Calculations on PdSb2 on AlGaAs2(001) with r2SCAN with HSE06 band edges (remark: this method failed its lab check) yield a hole barrier height of 0.69 eV.
Calculations on triclinic FeS2O6 [#2] (at 300 K) with r2SCAN+U yield a four-phonon percentage of the total scattering rate of heat-carrying phonons of 9 and an off-diagonal contribution to lattice thermal conductivity in percent of 10.
Calculations on cubic CrZn7 [#225] with r2SCAN with spin–orbit coupling yield a chromium orbital moment m_orb for S ∥ c of -0.018 μB and a m_orb(Cr) for M ∥ a of -0.016 μB.
Calculations on Sr2AuGa3Al4 [P-4m2] with r2SCAN yield an electric field gradient Vzz at Au of -19.1 ×10²¹ V/m² and an EFG asymmetry (Au) of 0.00.
With r2SCAN, we obtain for orthorhombic CuInO(PO4) [#62] (at 600 K) an a-axis phonon thermal conductivity κph of 1.9 W/mK, a lattice thermal conductivity along the b axis of 3.0 W/mK and a lattice part of the thermal conductivity along c of 2.2 W/mK.
Calculations on cubic Cr3RuN [#221] with r2SCAN yield a Weiss constant θ of -1510 K.
Calculations on the O vacancy (V_O) in columbite MgNb2O6 (site 8d at 0.08 0.12 0.59, in the growth that favours it most) with r2SCAN with HSE06 band edges (remark: further charges may be stable) yield a formation energy (EF = Eg/2) of -0.33 eV.
Calculations on rhombohedral La2MgMnO6 [#148] (at 600 K) with r2SCAN+U yield a median mean free path of heat-carrying phonons of 1.0 nm, a median heat-carrier speed of 2.3 km/s and a median relaxation time of heat-carrying phonons of 0.56 ps.
With r2SCAN+rVV10, we obtain for the tetragonal MgSiAs2 (101)/cubic TiCoSb (110) interface an interface dipole of 0.09 eV.
With r2SCAN, we obtain for cubic UOs3 [#221] an electric field gradient Vzz at Os of -12.5 ×10²¹ V/m², an EFG asymmetry (Os) of 0.00, an Os NQCC (absolute value) of 260 MHz and an Os NQR frequency ν_NQR (highest line) of 130 MHz.
With r2SCAN shifted to the HSE06 gap, we obtain for trigonal K3Na(BO3)2 [#164] an absorption coefficient at 589 nm from direct transitions of 9.4 per μm.
Calculations on monoclinic Y8CoIr2 [#12] with r2SCAN yield an Ir NQCC (absolute value) of 255 MHz and an Ir NQR frequency ν_NQR (highest line) of 131 MHz.